formula	space group	functional	remark	highest phonon wavenumber at q = 0 (without LO–TO splitting) [1/cm]
tetragonal AgLi₂SbS₄	I-42m, no. 121	DFT-r2SCAN	without LO-TO splitting	380
NiAs-type CrTe	P63/mmc	DFT-HSE06	without LO-TO splitting	207